crystal	case	functional	remark	result
reaction of adsorbed cyclo[CCHCH(O)CHCHCH] with adsorbed O to adsorbed cyclo[CCH(O)CHCCHCH] and OH on W(110)	-	r2SCAN+rVV10//rev-vdW-DF2	the same calculation in rev-vdW-DF2 missed its lab check	E_TS − E_IS, with the reactants adsorbed separately as the initial state 2.20 eV
Pd on Ti's site in amorphous Ti42C17N41	mean over sites	PBEsol on r2SCAN geometries	not checked against measurements; a learned potential made the glass; some hops end in hardly any well; sites were chosen for an easy hop of the host's atom	barrier to jump into a neighbouring Ti vacancy 0.49 eV
H + IrCl3 → HCl + IrCl2 (abstraction, gas phase)	-	ωB97X-D3(BJ)	-	q_Ir (Hirshfeld, product 1) 0.27 e; d(H–Cl) of the new bond in the second product 1.28 angstrom; MBO of the newly formed H–Cl bond in product 2 0.99
gas-phase reaction Zr(OMe)4 + NH3 → Zr(NH2)(OMe)3 + MeOH	-	r2SCAN-D4//PBE0-D3(BJ)	not checked against measurements	298 K reaction enthalpy 78.6 kJ/mol